{"formula": "rhombohedral Bi2FeAlO6", "sg": "R-3, No. 148", "case": "Co(Fe), 1 of 4 replaced", "xc": "PBEsol+DMFT", "remark": "not the ground state", "largest lasting moment of a d shell in the paramagnet [μB]": 4.718, "largest instantaneous moment of a d shell [μB]": 4.744}
{"formula": "monoclinic Hf6Fe5Rh", "sg": "C2/m, No. 12", "xc": "PBEsol+DMFT", "largest lasting moment of a d shell in the paramagnet [μB]": 0.327, "largest instantaneous moment of a d shell [μB]": 1.677}
{"formula": "orthorhombic Y2Cr3FeCo2C2", "sg": "Fmmm, No. 69", "xc": "PBEsol+DMFT", "remark": "not the ground state", "largest lasting moment of a d shell in the paramagnet [μB]": 1.604, "largest instantaneous moment of a d shell [μB]": 2.418}
{"formula": "tetragonal Hf3Mn2Ir", "sg": "P4/mmm, No. 123", "xc": "PBEsol+DMFT", "largest lasting moment of a d shell in the paramagnet [μB]": 0.394, "largest instantaneous moment of a d shell [μB]": 1.841, "mass enhancement of the quasiparticles": 1.366}
{"formula": "eta-Mn3N2", "case": "(101) surface, 8.2 Å slab", "xc": "PBEsol+DMFT", "remark": "not the ground state", "largest lasting moment of a d shell in the paramagnet [μB]": 4.594, "largest instantaneous moment of a d shell [μB]": 4.642}
{"formula": "monoclinic MnFePt2Ni4", "sg": "C2/m, No. 12", "case": "Al(Fe), 1 of 4 replaced", "xc": "PBEsol+DMFT", "largest lasting moment of a d shell in the paramagnet [μB]": 3.522, "largest instantaneous moment of a d shell [μB]": 3.685}
{"formula": "tetragonal Hf3ZrRh2", "sg": "P4mm, No. 99", "xc": "PBEsol+DMFT", "largest lasting moment of a d shell in the paramagnet [μB]": 0.082, "largest instantaneous moment of a d shell [μB]": 1.224}
{"formula": "trigonal HfRhP", "sg": "P31m, No. 157", "case": "V(P)^{×} (next to 6 Hf and 3 Rh), 27 atoms/cell", "xc": "PBEsol+DMFT", "largest lasting moment of a d shell in the paramagnet [μB]": 0.066, "largest instantaneous moment of a d shell [μB]": 1.215}
{"formula": "tetragonal La3Fe2N3P2", "sg": "I4/mmm, No. 139", "xc": "PBEsol+DMFT", "largest lasting moment of a d shell in the paramagnet [μB]": 0.187, "largest instantaneous moment of a d shell [μB]": 1.628, "mass enhancement of the quasiparticles": 1.245}
{"formula": "orthorhombic VCo2B4", "sg": "Immm, No. 71", "xc": "PBEsol+DMFT", "largest lasting moment of a d shell in the paramagnet [μB]": 0.080, "largest instantaneous moment of a d shell [μB]": 1.748, "mass enhancement of the quasiparticles": 1.243}
{"formula": "NiPt", "case": "film, in (001) orientation,, about 8 Å thick, with cobalt in place of the outermost nickel", "xc": "PBEsol+DMFT", "largest lasting moment of a d shell in the paramagnet [μB]": 1.781, "largest instantaneous moment of a d shell [μB]": 1.975}
{"formula": "tetragonal TaMoN", "sg": "P4/nmm, No. 129", "case": "Mn(Mo), 1 of 8 replaced", "xc": "PBEsol+DMFT", "largest lasting moment of a d shell in the paramagnet [μB]": 0.307, "largest instantaneous moment of a d shell [μB]": 1.950}
{"formula": "CaPd2NiGa4", "sg": "R-3m", "xc": "PBEsol+DMFT", "largest lasting moment of a d shell in the paramagnet [μB]": 0.036, "largest instantaneous moment of a d shell [μB]": 0.956}
{"formula": "hexagonal Ni2AsSe2", "sg": "P63/mmc, No. 194", "xc": "PBEsol+DMFT", "largest lasting moment of a d shell in the paramagnet [μB]": 0.070, "largest instantaneous moment of a d shell [μB]": 1.042, "mass enhancement of the quasiparticles": 1.177}
{"formula": "tetragonal Nb4CoAs", "sg": "P4/mcc, No. 124", "case": "(101) surface, 3.9 Å slab", "xc": "PBEsol+DMFT", "largest lasting moment of a d shell in the paramagnet [μB]": 0.226, "largest instantaneous moment of a d shell [μB]": 1.766, "mass enhancement of the quasiparticles": 1.205}
{"formula": "Co2PdNi", "sg": "P-6m2", "case": "(11-20) surface, 3.8 Å film", "xc": "PBEsol+DMFT", "largest lasting moment of a d shell in the paramagnet [μB]": 1.717, "largest instantaneous moment of a d shell [μB]": 1.913}
{"formula": "cubic NbO", "sg": "Pm-3m, No. 221", "case": "Cl(O), 1 of 12 replaced", "xc": "PBEsol+DMFT", "largest lasting moment of a d shell in the paramagnet [μB]": 0.198, "largest instantaneous moment of a d shell [μB]": 1.632}
{"formula": "chalcopyrite ZnGeAs2", "case": "Ni(Zn), 1 of 8 replaced", "xc": "PBEsol+DMFT", "largest lasting moment of a d shell in the paramagnet [μB]": 0.019, "largest instantaneous moment of a d shell [μB]": 0.590}
{"formula": "SrMnIrP2", "sg": "I-4m2", "case": "(100) surface, 3.9 Å film", "xc": "PBEsol+DMFT", "largest lasting moment of a d shell in the paramagnet [μB]": 3.572, "largest instantaneous moment of a d shell [μB]": 3.708}
{"formula": "tetragonal Mn3PtN", "sg": "P-4m2, No. 115", "xc": "PBEsol+DMFT", "largest lasting moment of a d shell in the paramagnet [μB]": 3.562, "largest instantaneous moment of a d shell [μB]": 3.734}
{"formula": "rhombohedral GeTiTe3", "sg": "R-3, No. 148", "case": "atomically thin sheet, 1L", "xc": "PBEsol+DMFT", "largest lasting moment of a d shell in the paramagnet [μB]": 0.553, "largest instantaneous moment of a d shell [μB]": 1.603, "mass enhancement of the quasiparticles": 1.593}
{"formula": "Fe6CoGe", "sg": "R-3m", "xc": "PBEsol+DMFT", "largest lasting moment of a d shell in the paramagnet [μB]": 2.236, "largest instantaneous moment of a d shell [μB]": 2.560}
{"formula": "MgRuO4", "case": "film, in (001) orientation,, ~8 Å slab cut parallel to {101} of the tetragonal parent structure, with Se occupying the outermost O sites", "xc": "PBEsol+DMFT", "largest lasting moment of a d shell in the paramagnet [μB]": 1.444, "largest instantaneous moment of a d shell [μB]": 2.099}
{"formula": "orthorhombic RuCuO4", "sg": "Pnc2, No. 30", "xc": "PBEsol+DMFT", "largest lasting moment of a d shell in the paramagnet [μB]": 0.325, "largest instantaneous moment of a d shell [μB]": 1.738}